Ag4Al3GaSr2 (P-4m2)
functional: r2SCAN
ε′(633 nm): -15
imaginary part of the dielectric constant at a wavelength of 633 nm: 12

InS6Ti3 (P-3m1)
functional: r2SCAN+rVV10
ε′(633 nm): 6.2
imaginary part of the dielectric constant at a wavelength of 633 nm: 16

C (P6_3/mmc)
functional: r2SCAN+rVV10
ε′(633 nm): 4.6
imaginary part of the dielectric constant at a wavelength of 633 nm: 5.7

Ba2Ga2Si2Sr (Immm)
functional: r2SCAN
ε′(633 nm): 8.2
imaginary part of the dielectric constant at a wavelength of 633 nm: 15

AgMg3Pd4 (R-3m)
functional: r2SCAN
ε′(633 nm): -7.3
imaginary part of the dielectric constant at a wavelength of 633 nm: 11

ScTc3W2 (P4/mmm)
functional: r2SCAN
ε′(633 nm): 18
imaginary part of the dielectric constant at a wavelength of 633 nm: 52

As3Cu4PSr2 (P-4m2)
functional: r2SCAN
ε′(633 nm): 2.2
imaginary part of the dielectric constant at a wavelength of 633 nm: 4.0

AlGa2Hf6 (P-62m)
functional: r2SCAN
ε′(633 nm): 3.2
imaginary part of the dielectric constant at a wavelength of 633 nm: 20